Calculated properties

Q: What does LDA give for a neutral Ag interstitial in Rb2PdAgF6 (space group I4/mmm) (30-atom cell)?
A: The density of electronic states g(E) within roughly 0.4 eV on either side of the Fermi level is 0.240 states/eV per atom.

Task: estimate the r2SCAN+rVV10 result for a neutral chromium-on-tantalum antisite (site 1 of 3) in Ta₂CrC₃ (space group P3̄m1, no. 164) (48-atom simulation cell).
Answer: density of electronic states g(E) within roughly 0.4 eV on either side of the Fermi level 0.307 states/eV per atom, spin polarization near the Fermi level 23.39 %, net spin magnetisation per cell 21.39 Bohr magnetons and maximum local spin moment 2.394 Bohr magnetons

Q: What does HSE06 give for Sr3LaMgIn3 (space group R3m)?
A: The density of electronic states g(E) within roughly 0.4 eV on either side of the Fermi level is 0.521 states/eV per atom.

Q: What does PBEsol give for a chlorine-for-carbon substitution in rhombohedral Ni₃C (substituted fraction x = 1/8) (remark: doubtful: the average over energy may be far from the value at the Fermi level itself, and can even change the other way)?
A: The density of electronic states g(E) within roughly 0.4 eV on either side of the Fermi level is 0.636 states/eV per atom.

Q: What does r2SCAN give for a vanadium-for-molybdenum substitution in MoPt₂Si₃ (space group Pmc2₁, no. 26) (substituted fraction x = 1/4)?
A: The density of electronic states g(E) within roughly 0.4 eV on either side of the Fermi level is 0.194 states/eV per atom.

Task: estimate the PBEsol result for Sc₄Ag₂ZnGa (space group R3̄m, no. 166).
Answer: density of electronic states g(E) within roughly 0.4 eV on either side of the Fermi level 0.951 states/eV per atom

Q: What does r2SCAN give for Y₃Ir₂AgIn₃ (space group P31m, no. 157)?
A: The density of electronic states g(E) within roughly 0.4 eV on either side of the Fermi level is 0.577 states/eV per atom.

Task: estimate the PBEsol result for a neutral lanthanum-site vacancy (site 1 of 2) in BaLa₅S₈ (space group I4̄, no. 82) (28-atom simulation cell) (remark: doubtful: the cell, or its vacuum, may be too small for this result).
Answer: density of electronic states g(E) within roughly 0.4 eV on either side of the Fermi level 0.468 states/eV per atom

Task: estimate the MS2 result for Sc8BiSb5 (space group I-4).
Answer: density of electronic states g(E) within roughly 0.4 eV on either side of the Fermi level 0.941 states/eV per atom

Task: estimate the PBEsol result for a neutral W-on-Ta antisite (site 1 of 2) in TaWMoP3 (space group Pmm2) (48-atom cell).
Answer: density of electronic states g(E) within roughly 0.4 eV on either side of the Fermi level 0.376 states/eV per atom

Q: What does AM05 give for an oxygen-for-nitrogen substitution (site 4 of 5) in TaNb₄N₅ (space group Cm, no. 8) (20% O doping)?
A: The density of electronic states g(E) within roughly 0.4 eV on either side of the Fermi level is 0.326 states/eV per atom.

Q: What does HSE12s give for NbFePd14 (space group P4/mmm) (remark: doubtful: the cells may be in different spin or electronic states, so their differences needn't come from the stated change)?
A: The density of electronic states g(E) within roughly 0.4 eV on either side of the Fermi level is 0.520 states/eV per atom, the spin polarization near the Fermi level is -30.60 % and the maximum local spin moment is 4.061 Bohr magnetons.

Task: estimate the OFR2 result for SrAg3Ga9 (space group P-1).
Answer: density of electronic states g(E) within roughly 0.4 eV on either side of the Fermi level 0.340 states/eV per atom

Q: What does r2SCAN give for Ti2IrAl3 (space group P63/mmc)?
A: The density of electronic states g(E) within roughly 0.4 eV on either side of the Fermi level is 0.590 states/eV per atom, the spin polarization near the Fermi level is 15.18 % and the maximum local spin moment is 1.018 Bohr magnetons.

Task: estimate the r2SCAN result for a neutral I vacancy in Cs2NaVI6 (space group P-3m1) (30-atom cell) (remark: doubtful).
Answer: density of electronic states g(E) within roughly 0.4 eV on either side of the Fermi level 0.193 states/eV per atom

Q: What does r2SCAN+SOC give for TaRh2 (space group Pnma)?
A: The density of electronic states g(E) within roughly 0.4 eV on either side of the Fermi level is 0.536 states/eV per atom.